Simulation summary

- InGa₄N₅ [#8], neutral Ga vacancy (VGa) (site 1 of 4), 30-atom host supercell: PBEsol+SOC net spin moment of the cell 3 μB, largest spin moment on one atom 0.462 μB, largest orbital moment on one atom, in size 0.000 μB